DFT results

Compound, Space group, Method, Result
hcp Tc, P63/mmc, revPBE, C33 531 GPa; C44 116 GPa; C66 124 GPa
orthorhombic perovskite samarium scandate, -, r2SCAN+rVV10, shear modulus of a randomly oriented polycrystal 91.0 GPa; orientation-averaged Young's modulus 234 GPa; isotropic transverse contraction ratio 0.286; C11 318 GPa; C12 124 GPa; C13 137 GPa